Computed values

HSE06 run on Cs2SiB4O9 [C2] finished: computed Eg^dir = 6.44 eV, computed SOC-corrected band gap = 6.43 eV
r²SCAN, without spin-orbit coupling, over all directions run on TlCu2TaS4 [Ama2] finished: conduction-band effective mass = 1.29 mₑ
HSE06+D3 run on CaB2C2 [I4/mcm] finished: computed electronic band gap = 0.95 eV
r²SCAN run on Y5GaSe4 [I4/m], neutral missing Y atom, Y-rich growth conditions finished: formation energy E_f = 2.00 eV